First-principles data

formula  space group  method  paramagnet's gap by DMFT [eV]  mass enhancement by DMFT  electronic heat capacity coefficient γ by DMFT, per formula unit [mJ/(mol K²)]  largest instantaneous local moment along one axis by DMFT [μB]  paramagnet's largest lasting local moment along one axis by DMFT [μB]
Ni₄Ti₄Ge₇  I4/mmm, #139  r2SCAN+DMFT at 600 K with a fixed double counting, paramagnetic  0.0  1.18  23.2  1.60  0.14